SnCdSb2 in P3m1 by DFT-LDA (remark: doubtful: it includes the strain energy of another functional's geometry) => energy of formation 0.07 eV/atom